Relaxed structures from a DFT study of S on C's site at the Si core of the 90° Shockley partial in SiC (F-43m)

They can include metastable forms and reference structures, such as a clean host or a free molecule. Learned potentials proposed many of the starting structures, and made any amorphous part.

The defect in the dipole's cell (C287SSi288, charge +3, net moment 1 μB), relaxed in r2SCAN:
576
Lattice="15.0888 -15.1411 0.0158 16.9147 15.1411 -0.0209 0 0 12.3218" pbc="T T T"
C 12.053 -10.415 0.01
Si 13.834 -9.777 0.009
C 8.448 -7.895 0.024
C 13.823 -7.881 0.007
Si 10.246 -7.25 0.007
Si 15.609 -7.252 0.006
C 15.646 -5.362 0.006
C 20.928 -5.382 0.006
Si 22.7 -4.785 0.022
Si 6.585 -4.715 0.022
Si 12.101 -4.72 0.006
Si 17.437 -4.733 0.004
C 22.753 -2.902 0.024
C 27.841 -2.917 0.007
C 6.514 -2.806 0.024
C 12.212 -2.823 0.017
C 17.542 -2.845 0.002
Si 2.82 -2.193 0.036
Si 14.056 -2.195 0.011
C 2.601 -0.306 0.03
C 14.294 -0.312 0.012
Si 0.789 0.33 0.003
Si 16.102 0.326 -0.004
Si 6.049 0.398 0.027
C 16.28 2.212 0
C 27.268 2.156 0.005
Si 18.084 2.841 -0.004
Si 29.04 2.829 -0.007
Si 12.831 2.905 0
C 18.153 4.732 0.001
C 23.55 4.676 0.03
C 12.866 4.766 0.006
Si 19.949 5.346 0.006
Si 25.353 5.312 0.008
Si 14.631 5.379 0.003
C 9.339 7.244 -0.003
C 19.964 7.249 0.002
C 14.633 7.255 0.006
Si 11.104 7.856 0.02
Si 16.395 7.884 0
Si 21.75 7.87 0.01
C 11.079 9.715 0.047
C 16.357 9.772 -0.005
C 21.725 9.783 -0.003
Si 12.823 10.355 0.005
Si 18.113 10.402 -0.005
C 18.005 12.294 -0.011
Si 14.461 12.908 -0.018
Si 10.926 0.508 0.132
Si 23.545 2.746 0.066
Si 24.521 -2.325 0.169
C 25.056 -0.502 0.605
Si 8.81 0.523 1.158
C 26.588 -0.494 1.316
C 13.051 -12.934 1.546
Si 14.807 -12.29 1.549
C 14.737 -10.404 1.548
C 20.032 -10.365 1.533
Si 16.502 -9.765 1.547
C 11.131 -7.886 1.548
C 16.491 -7.883 1.545
C 21.776 -7.882 1.539
Si 12.933 -7.256 1.549
Si 18.262 -7.248 1.544
C 12.968 -5.352 1.55
C 18.294 -5.369 1.544
C 7.547 -5.3 1.545
Si 20.069 -4.753 1.546
Si 9.367 -4.666 1.511
Si 14.779 -4.73 1.548
C 20.152 -2.87 1.54
C 9.399 -2.727 1.452
Si 11.344 -2.151 1.534
Si 16.708 -2.204 1.542
C 22.173 -0.384 1.489
C 16.94 -0.318 1.528
Si 18.768 0.31 1.499
Si 30.163 0.314 1.511
C 3.262 2.234 1.531
C 13.645 2.222 1.542
C 18.963 2.198 1.529
C 8.451 2.324 1.463
Si 20.797 2.799 1.534
Si 4.979 2.919 1.509
Si 15.43 2.853 1.541
Si 10.207 2.96 1.524
C 15.494 4.737 1.543
C 20.847 4.707 1.543
C 26.245 4.661 1.54
C 10.22 4.799 1.539
Si 6.698 5.41 1.508
Si 11.992 5.387 1.545
Si 17.275 5.366 1.541
C 22.666 7.248 1.549
C 17.288 7.258 1.541
Si 13.746 7.874 1.547
Si 19.065 7.884 1.541
C 13.71 9.749 1.548
C 19.035 9.785 1.535
Si 15.454 10.394 1.537
Si 20.807 10.421 1.539
C 15.36 12.279 1.525
Si 17.088 12.931 1.528
C 16.883 14.822 1.519
Si 11.131 -9.808 1.552
Si 23.547 -7.289 1.55
Si 7.543 -7.246 1.561
C 23.541 -5.445 1.559
Si 25.29 -4.837 1.625
C 3.814 -2.813 1.555
C 14.887 -2.837 1.552
Si 21.927 -2.274 1.554
Si 26.96 -2.33 1.554
Si 5.595 -2.152 1.596
C 5.333 -0.262 1.604
C 11.734 -0.294 1.596
Si 13.502 0.338 1.564
Si 3.454 0.358 1.557
Si 26.268 2.719 1.552
Si 22.653 5.317 1.568
C 11.987 7.245 1.557
C 25.261 -2.996 1.715
C 24.386 2.104 1.656
Si 23.92 0.227 1.869
C 9.041 -0.267 2.913
Si 8.586 -2.112 3.027
C 29.274 -0.336 3.01
Si 21.344 0.265 3.018
Si 27.396 0.262 2.962
Si 7.591 2.96 3.011
C 7.581 4.801 3.046
C 15.715 -12.923 3.087
Si 17.458 -12.274 3.089
C 12.05 -10.422 3.088
C 17.395 -10.398 3.086
Si 13.832 -9.781 3.086
Si 19.147 -9.752 3.081
C 8.442 -7.886 3.095
C 13.824 -7.886 3.086
C 19.132 -7.887 3.083
Si 15.609 -7.255 3.085
Si 20.896 -7.27 3.081
Si 10.237 -7.236 3.084
C 15.648 -5.366 3.085
C 20.904 -5.417 3.085
C 10.254 -5.3 3.071
Si 22.67 -4.845 3.092
Si 6.646 -4.657 3.092
Si 12.085 -4.707 3.087
Si 17.437 -4.735 3.083
C 22.676 -3.021 3.089
C 27.842 -2.904 3.102
C 12.164 -2.805 3.097
C 17.541 -2.849 3.08
C 6.643 -2.681 3.09
Si 2.849 -2.197 3.087
Si 14.035 -2.191 3.091
Si 19.332 -2.224 3.077
C 2.627 -0.305 3.085
C 14.295 -0.307 3.11
C 19.55 -0.337 3.056
Si 0.81 0.33 3.069
Si 16.113 0.326 3.084
Si 10.866 0.37 3.1
C 11.012 2.245 3.063
C 16.286 2.212 3.078
C 21.66 2.154 3.096
C 27.243 2.161 3.064
C 5.835 2.345 3.065
Si 18.091 2.839 3.073
Si 29.028 2.818 3.059
Si 12.797 2.864 3.077
C 12.846 4.738 3.084
C 18.159 4.734 3.078
C 23.547 4.678 3.128
Si 25.352 5.318 3.086
Si 9.346 5.408 3.074
Si 14.621 5.366 3.082
Si 19.956 5.351 3.082
C 14.627 7.245 3.085
C 9.337 7.254 3.083
C 19.975 7.262 3.079
Si 11.107 7.851 3.102
Si 16.393 7.881 3.08
Si 21.766 7.893 3.084
C 11.088 9.7 3.129
C 16.356 9.77 3.076
C 21.758 9.826 3.074
Si 12.822 10.358 3.094
Si 18.114 10.404 3.072
C 18.018 12.297 3.063
Si 14.453 12.916 3.055
Si 5.966 0.517 3.171
Si 23.534 2.749 3.185
Si 24.356 -2.35 3.267
C 23.844 -0.516 3.731
Si 8.161 0.533 4.319
C 22.306 -0.504 4.405
C 26.732 -0.382 4.547
C 13.037 -12.937 4.62
Si 14.802 -12.295 4.625
C 14.733 -10.407 4.627
C 20.033 -10.362 4.628
Si 11.149 -9.786 4.627
Si 16.5 -9.768 4.626
C 11.141 -7.874 4.621
C 16.488 -7.886 4.626
C 21.778 -7.878 4.622
Si 12.938 -7.251 4.623
Si 18.259 -7.252 4.623
Si 23.547 -7.278 4.638
Si 7.542 -7.248 4.633
C 12.973 -5.352 4.62
C 18.288 -5.376 4.624
C 23.543 -5.428 4.645
C 7.547 -5.304 4.633
Si 20.063 -4.766 4.623
Si 9.365 -4.671 4.623
Si 14.782 -4.73 4.623
C 20.138 -2.894 4.621
C 3.804 -2.827 4.619
C 14.894 -2.841 4.62
C 9.396 -2.732 4.623
Si 21.909 -2.33 4.612
Si 26.955 -2.273 4.632
Si 5.573 -2.158 4.594
Si 11.306 -2.153 4.647
Si 16.71 -2.204 4.619
C 16.942 -0.319 4.619
Si 13.452 0.348 4.644
Si 18.748 0.314 4.602
Si 30.142 0.311 4.567
Si 3.415 0.357 4.63
C 3.26 2.236 4.617
C 13.637 2.225 4.621
C 18.951 2.204 4.616
C 8.44 2.327 4.561
Si 20.778 2.814 4.62
Si 26.339 2.799 4.635
Si 4.98 2.924 4.623
Si 10.208 2.92 4.602
Si 15.43 2.851 4.617
C 15.493 4.736 4.621
C 20.84 4.717 4.627
C 26.281 4.706 4.619
C 10.215 4.773 4.611
Si 22.646 5.329 4.647
Si 6.7 5.41 4.596
Si 11.988 5.378 4.627
Si 17.276 5.364 4.619
C 11.986 7.238 4.639
C 17.288 7.256 4.619
C 22.663 7.255 4.629
Si 13.746 7.869 4.627
Si 19.065 7.881 4.618
C 13.713 9.742 4.627
C 19.034 9.781 4.612
Si 15.455 10.395 4.614
Si 20.805 10.414 4.607
C 15.361 12.286 4.599
Si 17.091 12.933 4.595
C 16.885 14.825 4.579
Si 25.299 -4.825 4.684
C 25.276 -2.975 4.74
C 5.208 -0.282 4.666
C 11.57 -0.268 4.69
C 24.558 2.138 4.74
Si 24.987 0.254 4.953
C 7.817 -0.282 5.998
Si 21.516 0.255 6.047
C 10.273 -5.33 6.149
C 6.519 -2.808 6.148
C 12.216 -2.824 6.147
Si 2.831 -2.194 6.143
Si 8.326 -2.131 6.091
C 19.636 -0.339 6.102
C 29.359 -0.339 6.124
Si 16.106 0.326 6.15
Si 27.563 0.261 6.08
C 21.691 2.154 6.137
C 5.877 2.269 6.147
Si 7.591 2.956 6.114
C 7.58 4.797 6.132
Si 18.115 10.404 6.15
C 18.012 12.297 6.139
Si 14.462 12.908 6.141
C 15.708 -12.923 6.166
Si 17.45 -12.272 6.168
C 12.054 -10.415 6.169
C 17.394 -10.393 6.166
Si 13.834 -9.777 6.169
Si 19.146 -9.737 6.163
C 8.448 -7.895 6.168
C 13.823 -7.881 6.167
C 19.138 -7.87 6.164
Si 10.247 -7.252 6.161
Si 15.609 -7.252 6.166
Si 20.907 -7.25 6.163
C 15.646 -5.362 6.166
C 20.928 -5.381 6.167
Si 22.7 -4.785 6.184
Si 6.588 -4.717 6.16
Si 12.102 -4.72 6.159
Si 17.437 -4.733 6.164
C 22.753 -2.902 6.185
C 27.841 -2.917 6.168
C 17.542 -2.845 6.161
Si 14.059 -2.195 6.156
Si 19.343 -2.222 6.153
C 2.623 -0.305 6.176
C 14.3 -0.311 6.161
Si 0.797 0.332 6.153
Si 6.052 0.4 6.178
C 16.281 2.213 6.158
C 27.268 2.156 6.165
C 11.075 2.352 6.155
Si 23.544 2.746 6.225
Si 18.085 2.841 6.154
Si 29.04 2.829 6.152
Si 12.836 2.908 6.161
C 18.154 4.733 6.161
C 23.55 4.676 6.187
C 12.868 4.768 6.167
Si 19.949 5.346 6.164
Si 25.353 5.312 6.161
Si 9.347 5.399 6.151
Si 14.633 5.381 6.163
C 9.34 7.246 6.159
C 14.635 7.256 6.167
C 19.964 7.25 6.162
Si 11.104 7.857 6.181
Si 16.397 7.886 6.16
Si 21.75 7.87 6.163
C 11.08 9.716 6.208
C 16.359 9.774 6.156
C 21.726 9.784 6.154
Si 12.823 10.356 6.166
Si 24.521 -2.325 6.331
Si 10.94 0.514 6.286
C 25.056 -0.502 6.766
Si 8.833 0.531 7.328
Si 5.445 -2.077 7.512
C 26.589 -0.494 7.476
C 9.456 -2.739 7.585
C 22.172 -0.384 7.65
C 8.455 2.324 7.632
C 13.051 -12.934 7.705
Si 14.808 -12.29 7.708
C 14.737 -10.403 7.708
C 20.03 -10.366 7.693
Si 11.131 -9.811 7.711
Si 16.502 -9.765 7.707
C 11.131 -7.888 7.706
C 16.491 -7.882 7.706
C 21.775 -7.88 7.7
Si 7.552 -7.286 7.705
Si 12.933 -7.256 7.708
Si 23.546 -7.289 7.712
Si 18.262 -7.247 7.705
C 12.969 -5.351 7.707
C 18.293 -5.369 7.704
C 23.541 -5.445 7.72
C 7.558 -5.326 7.692
Si 20.069 -4.752 7.707
Si 9.391 -4.683 7.671
Si 14.781 -4.729 7.706
C 20.151 -2.87 7.701
C 3.777 -2.825 7.702
C 14.887 -2.835 7.707
Si 21.926 -2.274 7.714
Si 26.961 -2.33 7.715
Si 16.709 -2.203 7.7
Si 11.415 -2.142 7.669
C 11.769 -0.286 7.746
C 16.94 -0.317 7.686
Si 13.525 0.342 7.715
Si 18.768 0.31 7.658
Si 30.166 0.314 7.668
Si 3.445 0.369 7.718
C 3.254 2.24 7.692
C 13.654 2.227 7.702
C 18.962 2.198 7.689
Si 26.268 2.718 7.711
Si 20.797 2.796 7.693
Si 4.975 2.916 7.681
Si 15.436 2.855 7.701
Si 10.212 2.964 7.689
C 15.497 4.739 7.703
C 20.845 4.703 7.703
C 26.245 4.66 7.698
C 10.221 4.802 7.701
Si 22.653 5.306 7.726
Si 6.695 5.411 7.672
Si 11.994 5.389 7.707
Si 17.276 5.366 7.701
C 11.988 7.247 7.718
C 22.665 7.239 7.708
C 17.288 7.258 7.701
Si 13.747 7.876 7.708
Si 19.063 7.88 7.698
C 13.711 9.75 7.709
C 19.034 9.783 7.696
Si 15.456 10.395 7.697
Si 20.803 10.407 7.68
C 15.364 12.281 7.683
Si 17.093 12.932 7.681
C 16.89 14.823 7.672
Si 25.29 -4.837 7.786
C 5.302 -0.237 7.751
C 24.385 2.103 7.816
C 25.261 -2.995 7.876
Si 23.92 0.227 8.03
C 9.152 -0.224 9.063
Si 27.397 0.262 9.122
C 15.71 -12.922 9.248
C 12.05 -10.422 9.249
C 17.392 -10.396 9.247
Si 13.832 -9.781 9.247
Si 19.145 -9.752 9.242
C 13.823 -7.885 9.247
C 19.131 -7.886 9.244
Si 15.609 -7.254 9.246
Si 20.895 -7.269 9.242
Si 10.243 -7.247 9.245
C 15.647 -5.364 9.246
C 20.903 -5.416 9.246
C 10.263 -5.306 9.233
Si 12.097 -4.708 9.248
Si 17.436 -4.734 9.245
C 17.539 -2.847 9.242
Si 2.83 -2.183 9.248
Si 19.331 -2.224 9.239
Si 8.974 -2.02 9.179
C 2.617 -0.299 9.245
C 19.547 -0.337 9.218
C 29.278 -0.336 9.169
Si 0.804 0.331 9.229
Si 16.118 0.327 9.246
Si 21.343 0.264 9.18
C 16.289 2.213 9.239
C 27.243 2.161 9.224
C 5.822 2.34 9.228
C 11.032 2.258 9.224
Si 18.091 2.837 9.234
Si 29.029 2.818 9.22
Si 12.809 2.872 9.239
Si 7.579 2.957 9.178
C 12.851 4.743 9.245
C 18.157 4.731 9.239
C 7.578 4.802 9.205
Si 19.952 5.341 9.243
Si 25.354 5.306 9.247
Si 9.343 5.407 9.236
Si 14.624 5.368 9.243
C 14.628 7.247 9.246
C 9.337 7.254 9.244
C 19.966 7.251 9.24
Si 16.393 7.881 9.241
Si 21.752 7.851 9.246
C 16.356 9.77 9.237
C 21.741 9.8 9.236
Si 18.112 10.402 9.234
C 18.014 12.295 9.224
Si 14.456 12.917 9.215
Si 17.451 -12.272 9.252
C 8.444 -7.896 9.257
Si 6.645 -4.931 9.253
Si 22.669 -4.845 9.253
C 22.675 -3.02 9.25
C 27.844 -2.904 9.262
C 12.183 -2.801 9.258
S 6.68 -2.632 9.261
Si 14.053 -2.186 9.253
C 14.303 -0.304 9.272
Si 10.926 0.392 9.259
C 21.659 2.153 9.257
Si 23.533 2.745 9.347
C 23.546 4.673 9.289
Si 11.107 7.85 9.263
C 11.089 9.7 9.29
Si 12.823 10.359 9.255
Si 24.356 -2.349 9.428
Si 6.005 0.497 9.371
C 23.844 -0.516 9.892
Si 8.116 0.518 10.419
C 22.306 -0.504 10.566
C 26.733 -0.382 10.707
Si 30.142 0.311 10.73
C 8.439 2.318 10.71
C 16.883 14.825 10.743
C 13.035 -12.937 10.782
Si 14.8 -12.295 10.788
C 14.733 -10.407 10.789
C 20.029 -10.363 10.79
Si 11.15 -9.788 10.79
Si 16.499 -9.768 10.788
C 11.141 -7.874 10.785
C 16.488 -7.885 10.787
C 21.777 -7.879 10.782
Si 7.551 -7.286 10.812
Si 12.939 -7.251 10.787
Si 18.259 -7.252 10.784
Si 23.546 -7.279 10.799
C 18.288 -5.376 10.786
C 23.543 -5.428 10.806
C 7.558 -5.33 10.81
C 12.974 -5.35 10.785
Si 20.062 -4.766 10.785
Si 25.299 -4.825 10.845
Si 9.388 -4.683 10.784
Si 14.784 -4.729 10.787
C 20.137 -2.894 10.782
C 3.755 -2.842 10.797
C 14.893 -2.839 10.789
C 9.447 -2.733 10.805
Si 21.908 -2.33 10.773
Si 26.955 -2.273 10.792
Si 16.71 -2.203 10.784
Si 11.365 -2.144 10.833
C 16.94 -0.318 10.784
Si 18.747 0.313 10.765
Si 3.383 0.362 10.808
Si 13.464 0.351 10.813
C 3.247 2.24 10.781
C 13.643 2.227 10.784
C 18.95 2.203 10.779
Si 20.777 2.811 10.783
Si 26.339 2.798 10.798
Si 4.972 2.92 10.778
Si 10.201 2.913 10.761
Si 15.433 2.851 10.78
C 15.494 4.736 10.783
C 20.838 4.714 10.788
C 26.28 4.705 10.783
C 10.215 4.77 10.771
Si 22.646 5.319 10.812
Si 6.697 5.409 10.755
Si 11.987 5.377 10.788
Si 17.275 5.362 10.781
C 11.985 7.237 10.799
C 22.662 7.246 10.793
C 17.286 7.254 10.781
Si 13.745 7.869 10.788
Si 19.061 7.875 10.783
C 13.713 9.741 10.788
C 19.03 9.775 10.773
Si 15.454 10.395 10.776
Si 20.796 10.399 10.789
C 15.361 12.285 10.762
Si 17.09 12.934 10.762
C 25.276 -2.975 10.9
C 5.139 -0.253 10.863
C 11.597 -0.261 10.859
C 24.558 2.137 10.902
Si 5.399 -2.072 11.016
Si 24.987 0.254 11.115
C 7.817 -0.28 12.125
Si 21.517 0.255 12.209
Si 27.563 0.261 12.242
C 15.705 -12.923 12.331
Si 17.447 -12.272 12.332
C 17.393 -10.393 12.329
Si 19.145 -9.737 12.323
C 19.137 -7.87 12.325
Si 20.907 -7.251 12.324
C 10.272 -5.327 12.315
Si 19.343 -2.222 12.315
Si 8.324 -2.125 12.268
C 19.636 -0.34 12.264
C 29.359 -0.339 12.286
C 21.691 2.154 12.299
C 5.876 2.269 12.305
C 11.071 2.347 12.316
Si 7.591 2.951 12.262
C 7.58 4.795 12.289
Si 9.346 5.396 12.309
